Calculated properties

crystal	space group	method	remark	E_mix (ref. Mn2Fe3Ni3 and Co2Fe3Ni3, both P4mm) [meV atom⁻¹]
Ni3Fe3CoMn	I4mm, tetragonal	HSE06 hybrid DFT	doubtful: it includes the strain energy of another functional's geometry	10.86